Simulation summary

La₅Ge₄ in Pnma | r2SCAN | ρ_calc: 6.27 g/cm3 | energy relative to competing phases: 13 meV per atom | crystal binding energy relative to isolated atoms: 4.86 eV/atom | density of states at the Fermi level: 0.29 per eV per atom
Cu₂Zr₄N in Fd3̄m | r2SCAN | net magnetic moment μ: 0.14 μB/atom